Compound; Space group; System; Theory; Remark; Result
tetragonal Hg2SSe; I41/amd, tetragonal; -; TM; -; density of states within about 0.2 eV of the Fermi energy 0.476 states/eV per atom
Mg3Zn3S4Se2; P3m1; -; PBEsol; -; "elastic tensor component C13 42.08 GPa; elastic tensor component C33 110.2 GPa; elastic tensor component C44 16.18 GPa; Poisson's ratio νH in the Hill approximation 0.348; vL (polycrystal) 5.098 km/s; speed of sound (shear waves, polycrystal) 2.462 km/s"
ZrSiTe (zirconium silicon telluride); -; isolated sheet, uniaxially strained by +1% along a shortest lattice vector; CHGNet 0.3.0 (machine-learned potential); without LO-TO splitting; maximum zone-center phonon frequency (no LO-TO splitting) 301 1/cm
cubic NaBaP (sodium barium phosphide); F-43m, cubic; -; PBEsol; -; "median photon energy hν for optical transitions 3.551 eV; Poisson's ratio νH in the Hill approximation 0.322; vL (polycrystal) 3.773 km/s; speed of sound (shear waves, polycrystal) 1.934 km/s; Debye temperature (elastic) 203.4 K"